Simulation summary

Crystal; Space group; System; Method; Minimum optical phonon frequency ω_min at the Γ point (imaginary modes negative) [cm-1]
SrCu2SiSe2Te2; C2; on the lattice of BaCu2SiSe2Te2; PET-MAD-S 1.6 (machine-learned potential); 38.67